Calculated properties

r2SCAN run on Mg6Ag2In (Immm) finished: plasma frequency = 4.80 eV, rms Fermi velocity = 7.87 ×10⁵ m/s, resistivity times mean free path = 17.8 ×10⁻¹⁶ Ω m², lowest plasma frequency = 4.56 eV, highest plasma frequency = 5.09 eV, resistivity times mean free path along best axis = 16.0 ×10⁻¹⁶ Ω m²
r2SCAN run on Bi₂PoO₄Se (P4/mmm, #123) finished: mean electron mass = 0.22 m_e
r2SCAN+rVV10 shifted to the HSE06 gap run on HgZnI2 (Cmme) finished: refractive index at long wavelengths = 2.21, electronic permittivity = 4.89, refractive index at 589 nm = 2.33, birefringence at long wavelengths = 0.048, birefringence at 589 nm = 0.061, onset of direct absorption at 1 per μm = 3.46 eV
r2SCAN run on ScCo₃B₂ (scandium cobalt boride) (P6/mmm, #191) finished: absorption of a small sphere in water (400 to 700 nm) = 16 μm²/μm³, absorption of a small sphere in water (700 to 1350 nm) = 4.6 μm²/μm³
r2SCAN run on Ni₂IrGe (nickel iridium germanide) (P4/mmm, #123) finished: states at Fermi level with spin-orbit coupling = 0.47 per eV per atom
r2SCAN run on intermetallic Ti₃Rh₄Zn (R3̄m, #166) finished: interband ε2 (0.5 eV) = 50, interband ε2 (0.75 eV) = 24, interband ε2 (1 eV) = 20, interband ε2 (1.25 eV) = 20, interband ε2 (1.5 eV) = 18, interband ε2 (2 eV) = 18
r2SCAN+rVV10 run on SnLi₂GeBr₆ (R3, #146) finished: distance to the next valence band = 0.39 eV
r2SCAN+rVV10 shifted to the HSE06 gap run on Bi4GeS7 (Cm) finished: refractive index at long wavelengths = 3.71, electronic permittivity = 13.8, refractive index at 589 nm = 4.66, birefringence at long wavelengths = 0.507, birefringence at 589 nm = 1.011, onset of direct absorption at 1 per μm = 1.60 eV
r2SCAN run on TlMnZrS₃ (thallium manganese zirconium sulfide) (Cmcm, #63) finished: field gradient Vzz (Tl) = -4.93 ×10²¹ V/m², field gradient's asymmetry (Tl) = 0.17, field gradient Vzz (Mn) = -4.81 ×10²¹ V/m², field gradient's asymmetry (Mn) = 0.09, quadrupole coupling size (Mn) = 38.4 MHz, highest NQR line (Mn) = 11.5 MHz
HSE06 run on SmHoBr₃ (samarium holmium bromide) (C2/m, #12) (remark: 4f levels left out) finished: theoretical band gap = 1.10 eV
r2SCAN run on intermetallic Ga₃Sn (Fm3̄m, #225) finished: states at Fermi level with spin-orbit coupling = 0.46 per eV per atom
r2SCAN+rVV10 run on Sr₃Zn₂Sb₄ (strontium zinc antimonide) (C2/m, #12) finished: reflectance (450 nm) = 45 %, reflectance (550 nm) = 43 %, reflectance (633 nm) = 39 %, reflectance (650 nm) = 38 %
r2SCAN run on intermetallic MgAuZn₁₁ (C2/m, #12) finished: reflectance (450 nm) = 79 %, reflectance (550 nm) = 78 %, reflectance (633 nm) = 78 %, reflectance (650 nm) = 77 %
r2SCAN+rVV10 run on Y₈CTe₃S₃ (R3̄m, #166) finished: states at Fermi level with spin-orbit coupling = 0.48 per eV per atom
r2SCAN run on PtAgB (R-3m) finished: field gradient Vzz (Ag) = -1.92 ×10²¹ V/m², field gradient's asymmetry (Ag) = 0.00, field gradient Vzz (B) = -0.63 ×10²¹ V/m², field gradient's asymmetry (B) = 0.00, quadrupole coupling size (B) = 0.614 MHz, highest NQR line (B) = 0.307 MHz
r2SCAN+rVV10 shifted to the HSE06 gap run on C₁₄H₁₁Br₂N₃O₂ (P1̄, #2) finished: onset of direct absorption at 1 per μm = 3.53 eV, theoretical onset above band gap = 0.02 eV, onset of direct absorption at 10 per μm = 3.53 eV, direct absorption at 589 nm = 0.00 per μm, efficiency of an ideal solar cell 0.5 μm thick by direct absorption = 1.1 %